First-principles data

compound; space group; case; functional; result
MgZnF4; P-421m; -1% biaxial strain in the (001) plane; DFT (PBE); volume 11.6 Å³/atom
CuS; Fm-3m; -; DFT (PBEsol); "density of states within about 0.2 eV of the Fermi level 0.500 states/eV per atom; mean Fermi velocity 7.883 10⁵ m/s"
LaLuAl2O6; R32; -; DFT (PBEsol); formation energy -3.32 eV/atom
MnPS3 (manganese phosphorus trisulfide); C2/m; under +3.6% shear between [010] and [100]; DFT-LDA; net magnetic moment 0.00 μB/atom